LAK on r2SCAN geometries gives an O atom (bonded to 2 Ga and 1 Zn; 2.71 Å from the defect) at interstitial H (charge -1; as H on metal; nearest metals Ga at 1.9 Å, In at 1.9 Å, Ga at 3.2 Å, Ga at 3.2 Å and Ga at 3.4 Å) in amorphous InGaZnO4 (remark: such values missed their lab check; a learned potential made the glass; usually not the lowest form at this charge; includes a lasting rearrangement of the glass) an electric quadrupole coupling constant C_Q of the O-17 nucleus of 4.82 MHz.

LAK on r2SCAN geometries gives an O atom (bonded to 2 Ga and 1 Zn; 2.98 Å from the defect) at interstitial H (charge -1; as a hydroxyl; nearest metals Ga at 2.3 Å, Zn at 2.4 Å, Zn at 2.5 Å, Ga at 2.6 Å and In at 2.8 Å) in amorphous InGaZnO_x (In/Ga/Zn molar ratio 1/1/2) (remark: such values missed their lab check; a learned potential made the glass; metals trap two of the electrons, and in HSE06 such forms are almost never as stable as charge +1; includes a lasting rearrangement of the glass) an electric quadrupole coupling constant C_Q of the O-17 nucleus of -4.00 MHz.

HSE06 on r2SCAN geometries gives an O atom (bonded to 2 In and 1 Zn; 1.67 Å from the defect) at interstitial H (charge +1; as a hydroxyl; nearest metals Zn at 2.3 Å, Zn at 2.3 Å, In at 2.6 Å, In at 2.9 Å and In at 3.0 Å) in amorphous In-Ga-Zn oxide (In:Ga:Zn = 3:1:2) (remark: such values missed their lab check; a learned potential made the glass) an electric quadrupole coupling constant C_Q of the O-17 nucleus of 4.74 MHz.

DFT (r2SCAN) gives an O atom (bonded to 2 In, 1 Ga and 1 Zn; 3.58 Å from the defect) at interstitial H (charge +1; as a hydroxyl; nearest metals In at 2.4 Å, In at 2.8 Å, In at 2.8 Å, In at 2.9 Å and Ga at 3.0 Å) in amorphous InGaZnO_x (In/Ga/Zn molar ratio 4/1/1) (remark: such values missed their lab check; a learned potential made the glass) an electric quadrupole coupling constant C_Q of the O-17 nucleus of -2.42 MHz and an asymmetry η_Q of the quadrupole coupling tensor of 0.63.

DFT (r2SCAN) predicts that an O atom (bonded to 2 In and 1 Ga; 3.64 Å from the defect) at interstitial H (charge +1; as a hydroxyl; nearest metals Zn at 2.4 Å, In at 2.6 Å, In at 2.7 Å, Zn at 2.8 Å and Ga at 2.9 Å) in amorphous InGaZnO_x (In/Ga/Zn molar ratio 2/2/1) (remark: such values missed their lab check; a learned potential made the glass) has an electric quadrupole coupling constant C_Q of the O-17 nucleus of 3.96 MHz and an asymmetry η_Q of the quadrupole coupling tensor of 0.76.

LAK on r2SCAN geometries gives an O atom (bonded to 2 In and 1 Ga; 3.45 Å from the defect) at interstitial H (charge -1; as a hydroxyl; nearest metals In at 2.7 Å, In at 2.8 Å, In at 2.9 Å, Ga at 2.9 Å and Zn at 3.1 Å) in amorphous In-Ga-Zn oxide (In:Ga:Zn = 3:1:1) (remark: such values missed their lab check; a learned potential made the glass; it may ionize in a larger cell; metals trap two of the electrons, and in HSE06 such forms are almost never as stable as charge +1; includes a lasting rearrangement of the glass) an electric quadrupole coupling constant C_Q of the O-17 nucleus of 5.31 MHz.

LAK on r2SCAN geometries predicts that an O atom (bonded to 3 In; 3.89 Å from the defect) at an O vacancy (charge 0; the missing O was bonded to 3 In; nearest metals In at 1.8 Å, In at 2.3 Å, In at 2.3 Å, In at 3.1 Å and In at 3.6 Å) in amorphous InGaZnO_x (In/Ga/Zn molar ratio 10/1/1) (remark: such values missed their lab check; a learned potential made the glass; it may ionize in a larger cell) has an electric quadrupole coupling constant C_Q of the O-17 nucleus of 5.01 MHz.

r2SCAN with semicore states gives an O atom (bonded to 1 In, 1 Ga and 1 Zn at 1.87 to 2.04 Å) in amorphous InGaZnO_x (In/Ga/Zn molar ratio 4/2/3) (quenched sample no. 6, free of defects) (remark: such values missed their lab check; a learned potential made the glass) an electric quadrupole coupling constant C_Q of the O-17 nucleus of 5.03 MHz.